Simulation summary

CeAg2P2 (#129) | GGA-PBEsol | energy of formation: -0.40 eV/atom
HfVCSi (#160), under 5 GPa pressure | GGA-PBEsol | volume: 13.0 Å³/atom